Compound, Case, Functional, Remark, Isotropic hf interaction constant a of ⁶⁹Ga [MHz], Anisotropic part (A∥ − a_iso)/2 of the ⁶⁹Ga hyperfine interaction [MHz]
gallium mononitride (GaN), "In–Mn defect pair (In_Ga–Mn_Ga), charge +2, spin 1, about C1 symmetry, nucleus: Ga with 4 N at 1.92 to 2.04 Å, 3.19 Å from the atom with the most spin", DD-PBE0 on HSE06 geometries, the isotropic part lacks core polarization, 25.3, 1.87